PtOBr + Br channel of gas-phase PtOBr2 dissociation
functional: B2GP-PLYP-D3(BJ)//ωB97X-D3(BJ)
remark: not checked against measurements; includes a large, rough spin-orbit shift; a ground state's spin is unsure
bond dissociation energy at 0 K: 1.88 eV

F-covered Cu(111) at a coverage of 4.6 F atoms/nm², starting from the clean surface, reaction 1/2 F2(g) → F(surface), 0.66 nm² surface cell
functional: RPBE//r2SCAN+rVV10
remark: r2SCAN+rVV10 missed its lab check
mean energy change of the reaction on going from zero to this coverage: -2.44 eV
coverage-averaged reaction energy, 1.5 nm⁻² → this coverage: -2.45 eV